Simulation summary

| formula | space group | system | method | lowest ω_opt(Γ) (< 0 if imaginary) [cm⁻¹] |
|---|---|---|---|---|
| Ti2FeH2 | #139 | - | LDA | 191.6 |
| D023 Pd3In | - | +2% biaxial strain parallel to (100), zero out-of-plane strain | GGA-PBEsol | 90.18 |
| Co3Ga2Ge | Cmmm | +2.4% shear strain between [100] and [001] | GGA-PBEsol | 97.31 |
| ordered In0.5Ga0.5S | #11 | +0.8% biaxial strain parallel to (010) | GGA-PBEsol | 36.61 |
| FeIn | #191 | - | HSE | 29.26 |
| Rb2LiTeH | #123 | - | PET-OMat-S (machine-learned potential) | -490.6 |
| C2Cl4S2 | #14 | pressure: 3 GPa | r2SCAN+D3(BJ) | 46.98 |
| ZrIr2Zn | #123 | - | HSE | 134.0 |
| KInC2O6 | #148 | - | SevenNet-0 (machine-learned potential) | 93.43 |
| PtSn2S5Se | #156 | - | MACE-MPA-0+D3(BJ) (machine-learned potential) | 21.35 |
| Ba2LiO3 | #71 | - | r²SCAN | 32.46 |
| Li2BeGeSe4 | I-4 | - | PET-OMAD-S (machine-learned potential) | 68.58 |